Calculations on a surface Si atom (bonded to H and 3 Si; 1.1 Å below the adsorbate-free surface's top heavy atom) beside reacted H2S (split into SH (on Si) and H (on Si)) on Si(111)-2×2 with adatoms plus rest atoms, clean (coverage = 0.65/nm2) with r2SCAN+rVV10 (remark: the real surface's full reconstruction is left out; other products may be lower) yield a Si–H bond length of 1.49 Å and a d_Si-Si of 2.34 Å.
Calculations on a Si atom (bonded to 2 H and 2 I, and to N of the surface) of intact adsorbed SiH2I2 on clean cubic TaN(100) in a distorted geometry (coverage = 0.65/nm2) with r2SCAN+rVV10 (remark: the thin slab distorts; the surface is metastable, as it has a lower form; at best metastable, as a reacted form is lower) yield a Si–H bond length of 1.47 Å, a shortest Si–I bond of 2.76 Å, a longest Si-I bond distance of 2.80 Å, a Si(adsorbate)-N(surface) bond distance of 1.74 Å and a height above the topmost non-hydrogen atom of the adsorbate-free surface of 2.1 Å.
With r2SCAN+rVV10, we obtain for a Si atom (in ClH3NSi; bonded to H, N and Cl, and to O of the surface) of the adsorbed product of the step O-SiHCl2* + NH3 → O-SiHCl(NH2)* + HCl (earlier: SiHCl3 binds at O-H and loses Cl as HCl) on hydroxylated α-cristobalite SiO2(101) (single silanols, 4.9 OH/nm²) (coverage = 0.61/nm2) (remark: the product may have lower forms) a Si–H bond length of 1.47 Å, a Si–N bond length of 1.72 Å, a Si–Cl bond length of 2.06 Å, a Si(adsorbate)-O(surface) bond distance of 1.61 Å and a height above the topmost non-hydrogen atom of the adsorbate-free surface of 1.5 Å.